Calculated properties

When Fe₂NiSi (F4̄3m, cubic) is calculated with r²SCAN, the average partial charge on iron by Bader partitioning is 0.17 e, the average partial charge on nickel by Bader partitioning is -0.36 e and the average partial charge on silicon by Bader partitioning is 0.01 e.
We ran r2SCAN+rVV10 on C₂₆H₃₄N₄O₁₀ (P1̄, triclinic) and found that its N 2p PDOS per atom integrated over occupied states is 3.7 and its band center ε_2p − E_VBM of occupied N states is -6.45 eV.